Simulation summary

When LaY2TaO7 (space group Cmcm) is calculated with DFT-r2SCAN, the average distance d$_{avg}$ from Y to the 4 nearest atoms is 2.265 Å.

When AlGaY$_2$N$_4$ (space group Cm, monoclinic) is calculated with DFT-PBEsol, the average distance d$_{avg}$ from Y to the 4 nearest atoms is 2.190 Å.